Computed values

With r²SCAN, we obtain for a Mn dopant on a Ga site complexed with a Li dopant on a Ga site in alpha-GaN (charge -2, Cs symmetry, local vibrational mode: the 5th highest of 8, mainly a stretch of N-Li, in a phonon gap) (remark: its lab check passed, but had no case like this) a harmonic frequency shift on replacing the defect's ⁷Li with ⁶Li of 21.1 cm^-1 and a harmonic ¹⁴N → ¹⁵N isotope shift for an N atom 2.13 Å from the defect Li atom of -4.6 cm^-1.

Calculations on Ba on Hf's site next to S on O's site in monoclinic HfO2 in P21/c (charge +4, at a 3-fold site of O, C1 symmetry, local vibrational mode: the 3rd highest of 3, mainly a stretch of O-S) with r²SCAN (remark: its lab check passed, but had no case like this; may lie within the host's longitudinal optical band) yield a harmonic isotope shift for ³²S → ³⁴S at the S atom of the defect of -7.5 cm^-1.